gas-phase dissociative ionization e⁻ + Hf(NH2)(NMe2)2 → Hf(NMe2)2⁺ + NH2 + 2 e⁻ by B2GP-PLYP-D3(BJ)//ωB97X-D3(BJ) (remark: not checked against measurements) => thermochemical threshold energy at 0 K 9.98 eV
Hf₀.₅Zr₀.₅O₂:Ce (6.25 cat%) in the monoclinic P21/c phase, coherent with the (111) plane of the polar phase at +2% biaxial strain, in its own most stable orientation, one SQS supercell (Hf₁₅Zr₁₅Ce₂O₆₄) by r2SCAN+rVV10 => density 8.155 g/cm³, effective polar phonon frequency 330 cm-1